DFT results

PBE gives TiMoN$_2$ (space group P$\bar{3}$m1) (at the lattice parameters of ZrMoN$_2$) a mean nearest-neighbour distance of 2.239 Å and an average Ti-site bond length (6 nearest neighbors) of 2.228 Å.

AM05 predicts that InAlO$_3$ (space group P6$_3$/mmc) has a computed direct band gap of 2.626 eV.

revTPSS gives Sn$_3$PO$_4$F$_3$ (space group R3) (remark: doubtful) a hole effective mass (harmonic mean over directions) of 4.192 m_e.

PBEsol predicts that TiCoPtAl (space group Pmmm) has a ΔH$_f$ of -0.68 eV atom⁻¹.

PET-MAD-S 1.6 (machine-learned potential) gives Ta$_5$AlC$_6$ (space group Pmmm) a modulus of rigidity (Hill average) of 173.3 GPa and a Young's modulus E in the Hill approximation of 429.4 GPa.

PBEsol gives Lu$_2$ScAlO$_6$ (space group R$\bar{3}$) a mass per unit volume of 7.683 g/cc, a mean nearest-neighbour distance of 1.980 Å, a unit-cell parameter a of 5.434 Å, a unit-cell parameter c of 13.13 Å and an average Lu-site bond length (3 nearest neighbors) of 2.174 Å.

PBEsol gives MgZn$_2$Te$_3$ (space group Cm) a V/N of 29.7 Å³/atom.

EAM (force field) gives Ta$_3$Mo (space group P4/mmm) (biaxially strained by -2.25% in the (001) plane) an E$_{strained}$ − E$_{unstrained}$ of 13.15 meV atom⁻¹ and an avg. in-plane stress (+ = tension) of -5.308 GPa.